DFT results

Calculations on Mg4VO5 (R-3m) (temperature: 300) with r²SCAN+U (remark: without scattering by spins) yield an average lattice thermal conductivity of the isotopically pure crystal at room temperature (BTE, r2SCAN+U) of 26.19 W/mK.